monoclinic Ag3Au2Sn (space group C2, no. 5) / r2SCAN-L / average volume per atom 18.8 Å3/atom
orthorhombic Sr2CdSb2 (space group Cmc21, no. 36), -0.5% uniaxial strain along [001] / PET-MAD-S 1.6 (machine-learned potential) / average volume per atom 33.7 Å3/atom